Simulation summary

In experiments on TaP (NbAs type, I41md), the density is 10.9 g/cm³. With r2SCAN, we obtain for TaP (P6_3/mmc) a calculated density of 11.22 g cm⁻³, a cohesive energy of 6.60 eV per atom and an electronic DOS g(EF) of 0.40 per eV per atom.

Calculations on NaCa3N (P6_3/mmc) with r2SCAN yield a r2SCAN square-wire resistivity ρ (w = 8 nm, T = 300 K) of 21.2 μΩ·cm.

With r2SCAN, we obtain for BaRhIn2 (Cmcm) a highest zone-centre vibrational wavenumber excluding the longitudinal-optical (LO) shift of 157 cm⁻¹, a lowest optical phonon frequency of 62 cm⁻¹ and a frequency ω for in-phase motion of barium and its periodic copies of 82 cm⁻¹.

With r2SCAN+rVV10, we obtain for CdIn2Cl6 (P312) a calculated density of 3.52 g cm⁻³, an E_hull (compound itself excluded from the hull) of 20 meV/atom and a cohesive energy of 2.95 eV per atom.

With PBEsol, harmonic, we obtain for Rh2Pt (Pnma) (element: Pt) a softest optical mode frequency at q = 0 in GGA-PBEsol (negative if unstable) of 90 cm⁻¹, a PBEsol maximum zone-center phonon frequency without the nonanalytic term of 228 cm⁻¹, a lowest phonon frequency at cell-doubling q-points (PBEsol, negative if imaginary) of 53 cm⁻¹, a GGA-PBEsol frequency of the leading phonon instability (negative, 0 if absent) of 0 cm⁻¹, an upper edge of the PBEsol phonon spectrum of 239 cm⁻¹ and a ⟨ωph⟩ from PBEsol of 161 cm⁻¹.

With PBEsol, we obtain for Na5Si(PO4)3 (R3c) a calculated density of 3.12 g cm⁻³.

With r2SCAN, we obtain for SrMgPF (P4/nmm) a pressure coefficient of the mean refractive index of 1.60 10⁻³ per GPa, a maximum stress-optic coefficient of 10 per TPa and a largest longitudinal-mode acousto-optic figure of merit of 2.13 10⁻¹⁵ s³/kg.

Calculations on In3AsSe2S (R3m) with DD-r2SCANH with spin-orbit coupling yield a difference between the lowest direct and fundamental band gaps (E_dir − Eg) in DD-r2SCANH of 0.02 eV.